Simulation summary

When the (010) surface of Li5NBr2 in Immm (14.9 Å film) is calculated with HISS, the theoretical band gap is 2.43 eV.
We ran HSE06+D3(BJ) on a free-standing 2D crystal of HfZrNbS6 in P312, #149 (2 ML) and found that its theoretical band gap is 0.00 eV.